With DD-PBE0 on HSE06 geometries, we obtain for a Ta_i center in α-Al2O3 (R-3c) (charge +1, spin 1, about S6 symmetry, nucleus: Al with 6 O at 1.79 to 2.23 Å, 2.3 Å from the atom with the most spin, mean of 2 alike) (remark: the isotropic part lacks core polarization) an isotropic component of the aluminum-27 hyperfine interaction of -27.1 MHz and a ²⁷Al dipolar hyperfine coupling b (A_∥ = a_iso + 2b) of 0.29 MHz.
With DD-PBE0 on HSE06 geometries, we obtain for Be on Al's site next to Sc on Al's site in wurtzite AlN (P63mc) (charge +1, spin 1, about C1 symmetry, nucleus: Al with 4 N at 1.85 to 1.94 Å, 3.81 Å from the atom with the most spin) (remark: the isotropic part lacks core polarization) an isotropic component of the aluminum-27 hyperfine interaction of -13.1 MHz and a ²⁷Al dipolar hyperfine coupling b (A_∥ = a_iso + 2b) of 0.85 MHz.